Crystal  Case  Theory  Remark  Result
unsupported (101) nanosheet comprising 5 cationic layers of t-HfO₂ (P42/nmc)  indexed on a 3.6 × 3.6 × 5.2 Å cell, with 1 × (3 O replaced by 2 N) on each face per 45 Å² cell  one-shot HSE06 on r2SCAN+rVV10 orbitals and geometries  not checked against measurements; it may have no barrier to the lower form; only metastable; the k-mesh can miss a band edge  electron affinity (from the bulk band edge, mean of both faces) 1.54 eV
m-Hf₀.₅Zr₀.₅O₂ (011) slab in vacuum (P21/c, 8 cation layers)  Hf and Zr in alternate planes, with 1 × (O replaced by NH) on each face per 38 Å² cell  r2SCAN+rVV10  not checked against measurements; sensitive to the arrangement of H; the k-mesh can miss a band edge  electron affinity (from the bulk band edge, face with the higher vacuum level) 2.11 eV; electron affinity (from the bulk band edge, face with the lower vacuum level) 2.07 eV
unsupported (011) nanosheet comprising 6 cationic layers of orthorhombic Pca21-ZrO₂  polar axis c, 1×2 cell, with 1 × (O²⁻ added on the positive face and O²⁻ taken off on the negative face) per 76 Å² cell  one-shot HSE06 on r2SCAN+rVV10 orbitals and geometries  not checked against measurements; the k-mesh can miss a band edge  electron affinity (from the bulk band edge, polarization's positive face) 1.52 eV; electron affinity (from the bulk band edge, polarization's negative face) 1.22 eV